r2SCAN+rVV10 predicts that the band of the torsion of SH bonded to Mo (mixed with the Mo-S stretch of SH bonded to Mo; one mode per cell) at the reacting site after the step O-MoOCl3* + H2S → O-MoOCl2(SH)* + HCl (earlier: MoOCl4 binds at O-H and loses Cl as HCl) on α-cristobalite SiO2(101) with 4.9 single silanols per nm² (1.6 nm² cell) (remark: not checked against measurements; the product may have lower forms; less sure, as it couples to atoms that were held) has an integrated IR absorption intensity per cell, polarised along the surface normal of 0.7 km/mol.